Rb$_2$NpI$_2$Br$_4$ (C2/m)
functional: r²SCAN+rVV10
electron effective mass: 20.00 m₀

skutterudite CoAs$_3$
functional: r2SCAN
electron effective mass: 1.10 m₀

Li$_2$ScInS$_4$ (P2/m)
functional: r2SCAN
electron effective mass: 0.51 m₀

C$_6$H$_6$BIO$_2$ (P$\bar{1}$)
functional: r²SCAN+rVV10
electron effective mass: 2.30 m₀

Ba$_2$YbBiO$_6$ (R$\bar{3}$)
functional: r2SCAN
electron effective mass: 10.00 m₀

K$_2$TlInCl$_6$ (R3)
functional: r²SCAN+rVV10
electron effective mass: 0.76 m₀

Ba2AmTiO6 (Fm-3m)
functional: r2SCAN
electron effective mass: 15.00 m₀

Li$_2$InGaO$_4$ (P2/m)
functional: r2SCAN
electron effective mass: 0.39 m₀

(NH$_4$)$_2$H$_2$P$_2$O$_6$ (Pccn)
functional: r²SCAN+rVV10
electron effective mass: 0.97 m₀

C$_4$H$_{10}$AuO$_2$PSe$_2$ (Iba2)
functional: r²SCAN+rVV10
electron effective mass: 5.00 m₀

K$_3$TlF$_4$ (Amm2)
functional: r2SCAN
electron effective mass: 0.75 m₀

RbHfH$_2$Cl$_8$ (P$\bar{1}$)
functional: r²SCAN+rVV10
electron effective mass: 15.00 m₀

C$_{16}$H$_{16}$FNO$_3$ (P2$_1$)
functional: r²SCAN+rVV10
electron effective mass: 14.00 m₀

PmOI (P4/nmm)
functional: r²SCAN+rVV10
electron effective mass: 1.30 m₀

CoSeO4·H2O (C2/c)
functional: r²SCAN+U
electron effective mass: 0.55 m₀

Zn2VO(PO4)2 (I4cm)
functional: r²SCAN+U
electron effective mass: 18.00 m₀

K$_4$CaZn$_3$F$_{12}$ (Im$\bar{3}$m)
functional: r2SCAN
electron effective mass: 0.53 m₀

Ca$_3$Co$_3$(AsO$_4$)$_4$ (P2$_1$/c)
functional: r²SCAN+U
electron effective mass: 3.80 m₀

Cs$_2$(AsF$_6$)Cl (R$\bar{3}$m)
functional: r2SCAN
electron effective mass: 1.20 m₀

PbTiF$_6$ (R$\bar{3}$m)
functional: r2SCAN
electron effective mass: 9.50 m₀

Ag$_6$MgBr$_8$ (Fm$\bar{3}$m)
functional: r²SCAN+rVV10
electron effective mass: 0.24 m₀

LiTl$_2$CuTe$_2$ (Ibam)
functional: r²SCAN+rVV10
electron effective mass: 0.23 m₀

K$_6$EuBr$_8$ (Fm$\bar{3}$m)
functional: r²SCAN+rVV10
electron effective mass: 0.40 m₀

Na(H$_3$PO$_4$)(H$_2$PO$_4$) (P2$_1$/c)
functional: r2SCAN
electron effective mass: 0.55 m₀